Computed values

formula; space group; system; functional; remark; result
CaRuP; -; (100)-oriented film, ~12 Å thick, indexed on the ordered crystal's axes, outermost Ca replaced by La; HSE12; -; density of states within about 0.2 eV of the Fermi level 0.283 states/eV per atom
ZrCoSi; P21/m, monoclinic; -; MACE-MPA-0 (machine-learned potential); -; formation energy -0.8 eV/atom
Sc2RuAl3; P63/mmc, hexagonal; -; r2SCAN+SOC; doubtful: it includes the strain energy of another functional's geometry; formation energy -0.7 eV/atom
SrHOI; P63mc; (11-20) surface, 8.4 Å film; HISS; -; electron affinity 1.7 eV